Calculated properties

1. monoclinic ZrO2 (P21/c), Hf on Zr's site next to interstitial O, charge -1, spin 1/2, about C1 symmetry, nucleus: Zr with 8 O at 2.07 to 2.36 Å, 2.21 Å from the atom with the most spin: DFT-HSE06 (remark: this charge is never the stable one) quadrupole coupling eQVzz/h of ⁹¹Zr 16.2 MHz, field-gradient asymmetry η 0.33, net spin on the atom (in its Voronoi cell) -0.015 electrons, net s spin on the atom (in its PAW sphere) -0.003 electrons, net p spin on the atom (in its PAW sphere) -0.001 electrons, net d spin on the atom (in its PAW sphere) -0.010 electrons
2. ZnO, Zn vacancy defect next to Si incorporated on the Zn sublattice, charge 0, C1 symmetry, local vibrational mode: the 5th highest of 5 found about its light atoms, mostly of atoms other than the defect's Si, in a phonon gap: DFT-r2SCAN (remark: its lab check passed, but had no case like this; further local modes may be missing) harmonic wavenumber 288 cm-1, harmonic wavenumber (³⁰Si in place of ²⁸Si at the defect's Si) 287 cm-1
3. α-cristobalite SiO₂(101) slab with a surface F density of 4.9 atoms/nm², F atom (in CF2; bonded to C; one of 2 alike) of reacted CF2 (turned into CF3 (with F from the slab, on Si)), surface coverage 0.61 nm⁻²: r2SCAN ΔSCF on r2SCAN+rVV10 geometries (remark: its lab check passed, but had no case like this; other products may be lower) core-level F 1s binding energy (from the vacuum level of the adsorbate-free surface, calibrated to one measured line) 693.67 eV
4. RuAl (Pm-3m), randomly placed W atoms on Al sites, 11.8 per 100 lattice sites, or 24% of the Al sites: DFT-PBEsol root-mean-square displacement of the atoms from their lattice sites 0.05 Å, largest principal strain against the perfect crystal at equal volume (in any cell, uncertain by up to 2 points) 0.1 %